* hexagonal K2La3As3 in P63/mcm, no spin: r2SCAN+rVV10 volume 29.6 Å³/atom
* triclinic CoTa2F12·2H2O in P-1: r2SCAN+rVV10 volume 11.9 Å³/atom
* rhombohedral Ta2CCl (0001) surface in R-3m: r²SCAN surface energy 0.04 J/m2
* rhombohedral Y15CuTi15WO56 in R-3m: HSE06 calculated band gap 1.93 eV
* tetragonal Zn15Sn2Ge15As32 in P-4: HSE06 density 5.17 g/cm³, energy above competing phases 31 meV/atom
* trigonal HgTiTeO6 in P312: r²SCAN density 6.84 g/cm³, energy above competing phases 3 meV/atom, cohesive energy 4.37 eV/atom
* monoclinic ZrTeO4 in P21/c: r²SCAN net moment 0.00 μB/atom
* orthorhombic AgGaTe2 in Pna21: r2SCAN+rVV10 shear modulus 17 GPa, Young's modulus 47 GPa